Calculations on Sr₂ZrSnO₆ (P4/m, No. 83) (+0.5% (110) biaxial strain) with HSE06@PBE yield a calculated smallest direct gap of 5.649 eV.
Calculations on GeSi₂O₆ (C2, No. 5) (-0.75% strain applied along the [001] axis) with DFT-r2SCAN yield a calculated smallest direct gap of 5.452 eV.
With DFT-HSE06, we obtain for spinel MnIn₂O₄ a calculated smallest direct gap of 2.206 eV and a largest spin moment on one atom of 4.105 μB.
Calculations on titanium oxyfluoride (TiOF₂) (P4/mmm, No. 123) (at 1.5 GPa) with GW (G₀W₀@LDA) yield a calculated smallest direct gap of 4.219 eV.